Simulation summary

r2SCAN molecular dynamics run on hydroxylated monoclinic HfO2(001), with 7.6 bridging OH per nm², then modified (OH replaced by F: 5.7 per nm²), recoil ejection of Hf from the surface, outward normal recoil of Hf (4 Hf-O, 2 Hf-F surface bonds, depth 1.16 Å below the top atom), cell area 1.06 nm², 0 K (remark: not checked against measurements) finished: estimated residual outward kinetic energy of HfF2O after escape, for a recoil energy of 35.86 eV = 18.62 eV